{"formula": "ZrAl", "sg": "Cmcm", "case": "0.2 at.% excess Zr", "xc": "r2SCAN + transition-state theory with r2SCAN vibrations", "remark": "this method missed its lab check on diffusion in compounds; a lower path may exist", "diffusion activation energy Q of Zr in the c direction at 300 °C (net atomic transport, not tracer) [eV]": 2.11, "log10 of the mass-transport (non-tracer) diffusion coefficient of Zr along the c axis in cm²/s at 100 °C": -34.2, "log10 of the mass-transport (non-tracer) diffusion coefficient of Zr along the c axis in cm²/s at 300 °C": -24.3, "log10 of the mass-transport (non-tracer) diffusion coefficient of Zr along the c axis in cm²/s at 400 °C": -21.5, "Arrhenius pre-exponential term for net Zr transport diffusivity along [001], not tracer diffusivity [cm²/s]": 2e-06, "activation volume ΔV* of the net-transport diffusion coefficient of Zr along c (not the tracer coefficient) [atomic volumes]": 0.50}